Simulation summary

Compound & Case & Method & Remark & Interaction energy at a separation of 1.8 Å [eV] & Interaction energy at a separation of 2 Å [eV] & Interaction energy at a separation of 2.2 Å [eV] & Interaction energy at a separation of 2.4 Å [eV] & Interaction energy at a separation of 2.6 Å [eV] & Interaction energy at a separation of 2.8 Å [eV] \\
\hline
isolated neutral Al–Kr atom pair & lowest electronic state found, relative to the separated-atom limit & scalar-relativistic r2SCAN & not checked against measurements & 5.596 & 2.846 & 1.482 & 0.779 & 0.405 & 0.201 \\